Calculated properties

We ran HSEsol on a freestanding sheet of YHBrI in R3m (3-layer) and found that its theoretical smallest valence-to-conduction band gap at the same k-point is 3.944 eV.

We ran GGA-PBEsol on the (10-10) surface of Ru3Co in P63/mmc (9.1 Å film) and found that its DOS within ~0.2 eV of E$_{F}$ is 1.460 states/eV per atom, its electron spin polarization in an energy window around E$_{F}$ is 0.08 % and its highest spin moment of any atom is 0.927 μB.

We ran DFT-LDA on BaRh$_{2}$Zn in R$\bar{3}$m and found that its DOS within ~0.4 eV of E$_{F}$ is 0.779 states/eV per atom.

When Hg5SSeTe3 in Cm, #8 is calculated with GGA-PBEsol, the cell length a is 7.741 Å, the b lattice parameter is 4.468 Å and the length of lattice vector c is 18.45 Å.

We ran r²SCAN on the (11-20) surface of La2Y3 in R-3m (5.4 Å film) and found that its surface energy is 1.02 J/m2.

We ran HSEsol on VHf$_{2}$NbC$_{4}$(010) in C2/m (4.7 Å thick film) and found that its DOS within ~0.2 eV of E$_{F}$ is 0.335 states/eV per atom.

When ScNi$_{3}$PtAu in R3m is calculated with MACE-MPA-0 (machine-learned potential), the atomic volume is 14.4 Å^3/atom.

We ran HISS on Ca$_{2}$Pd$_{2}$Au$_{3}$(001) in C2/m (19.2 Å thick film) and found that its DOS within ~0.2 eV of E$_{F}$ is 0.245 states/eV per atom.

When zinc at the gallium position (next to 4 As) in In$_{2}$Ga$_{2}$As$_{3}$Sb in Pmm2 (substituted fraction x = 1/8) is calculated with HSE, the theoretical maximum gap around the Fermi energy is 0.403 eV and the theoretical ε(lowest unoccupied) − ε(highest occupied) is 0.000 eV.

We ran vdW-DF3-opt2 on RuZnSn$_{4}$ in I4/mcm (remark: doubtful) and found that its DOS within ~0.4 eV of E$_{F}$ is 0.322 states/eV per atom.

We ran GGA-PBEsol on half-Heusler NiMnSb(110) in F$\bar{4}$3m (8.2 Å thick film) and found that its average nearest-neighbour interatomic distance is 2.460 Å, its film thickness t from the outermost nuclear positions is 6.378 Å and its shortest interatomic contact is 2.368 Å.

We ran GGA-PBEsol on the (110) surface of YbVO4 in I41/amd (4.9 Å film) and found that its surface energy is 0.72 J/m2.

When the (001) surface of Pd3Ag2Sn in P2/m (6.9 Å film) is calculated with GGA-PBEsol, the theoretical band gap E$_{g}$ is 0.00 eV.

When a neutral zinc monovacancy (next to 8 Rh, 1 Sb and 5 Zn) in Rh$_{4}$Zn$_{3}$Sb in I4/mmm (32-site supercell, all Δμ = 0 relative to the elemental phases) is calculated with PET-MAD-S 1.6 (machine-learned potential), the energy of formation is 2.16 eV.

We ran r²SCAN on a neutral Ti-on-Sc antisite (site 3 of 5) in Sc12TiIn3 in P4/mmm (32-atom cell) and found that its average displacement of first-nearest-neighbor atoms away from the defect site is -0.063 Å and its maximum host-atom displacement is 0.101 Å.

We ran GGA-PBEsol on a (100) film of ScHfCu (about 8 Å thick, with Ni for the outermost Cu) and found that its WF is 3.64 eV.